Simulation summary

Q: What does PBE0-D3(BJ)//ωB97X-D3(BJ) give for the gas-phase dissociation PdOBr → PdBr + O (remark: not checked against measurements)?
A: The bond dissociation energy (BDE) at 0 K is 2.50 eV.

Q: What does CCSD(T)//ωB97X-D3(BJ) give for the IrF + H channel of gas-phase IrHF dissociation (remark: not checked against measurements; includes a large, rough spin-orbit shift; a ground state's spin is unsure)?
A: The bond dissociation energy (BDE) at 0 K is 2.94 eV.

Q: What does PBE0-D3(BJ)//ωB97X-D3(BJ) give for the gas-phase dissociation TaEtCl → TaCl + C2H5 (remark: not checked against measurements; a ground state's spin is unsure)?
A: The bond dissociation energy (BDE) at 0 K is 3.25 eV.

Q: What does CCSD(T)//ωB97X-D3(BJ) give for the gas-phase dissociation TaCl2(OMe) → TaCl2 + OCH3 (remark: not checked against measurements; a ground state's spin is unsure)?
A: The bond dissociation energy (BDE) at 0 K is 5.13 eV.

Task: estimate the ωB97M-V//ωB97X-D3(BJ) result for the CuCl + Cl channel of gas-phase CuCl2 dissociation (remark: not checked against measurements; the double hybrid and the other functionals disagree).
Answer: bond dissociation energy (BDE) at 0 K 2.53 eV

Task: estimate the r2SCAN-D4//ωB97X-D3(BJ) result for the gas-phase dissociation ZnCl2(NCMe) → ZnCl2 + MeCN (NCMe: acetonitrile) (remark: not checked against measurements).
Answer: bond dissociation energy (BDE) at 0 K 0.65 eV

Task: estimate the CCSD(T)//ωB97X-D3(BJ) result for the TiCl2 + Cl channel of gas-phase TiCl3 dissociation (remark: not checked against measurements).
Answer: bond dissociation energy (BDE) at 0 K 4.56 eV

Task: estimate the r2SCAN-D4//ωB97X-D3(BJ) result for the gas-phase dissociation Si2Me6 → SiMe3 + SiMe3 (remark: not checked against measurements).
Answer: bond dissociation energy (BDE) at 0 K 3.13 eV

Task: estimate the ωB97M-V//ωB97X-D3(BJ) result for the gas-phase dissociation GaMe3(PMe3) → GaMe3 + PMe3 (remark: not checked against measurements).
Answer: bond dissociation energy (BDE) at 0 K 0.71 eV

Task: estimate the B2GP-PLYP-D3(BJ)//ωB97X-D3(BJ) result for the gas-phase dissociation MoO(OMe) → Mo(OMe) + O (remark: not checked against measurements).
Answer: bond dissociation energy (BDE) at 0 K 6.96 eV

Task: estimate the PBE0-D3(BJ)//ωB97X-D3(BJ) result for the CrOF + F channel of gas-phase CrOF2 dissociation (remark: not checked against measurements).
Answer: bond dissociation energy (BDE) at 0 K 4.79 eV

Task: estimate the CCSD(T)//ωB97X-D3(BJ) result for the SnH2 + Br channel of gas-phase SnH2Br dissociation (remark: not checked against measurements).
Answer: bond dissociation energy (BDE) at 0 K 2.24 eV

Task: estimate the B2GP-PLYP-D3(BJ)//ωB97X-D3(BJ) result for RhF(CO)2 → RhF(CO) + CO (gas phase) (remark: not checked against measurements; a ground state's spin is unsure).
Answer: bond dissociation energy (BDE) at 0 K 2.06 eV

Q: What does r2SCAN-D4//ωB97X-D3(BJ) give for the gas-phase dissociation Hguan → CH3CHNC(N(CH3)2)NHCH(CH3)2 + CH3 (parent molecule: N,N'-diisopropyl-N'',N''-dimethylguanidine) (remark: not checked against measurements)?
A: The bond dissociation energy (BDE) at 0 K is 2.80 eV.

Q: What does B2GP-PLYP-D3(BJ)//ωB97X-D3(BJ) give for IrCl2(NH2) → IrCl2 + NH2 (gas phase) (remark: not checked against measurements)?
A: The bond dissociation energy (BDE) at 0 K is 2.86 eV.

Q: What does r2SCAN-D4//ωB97X-D3(BJ) give for the Ti(O)H + H channel of gas-phase Ti(O)H2 dissociation (remark: not checked against measurements)?
A: The bond dissociation energy (BDE) at 0 K is 2.74 eV.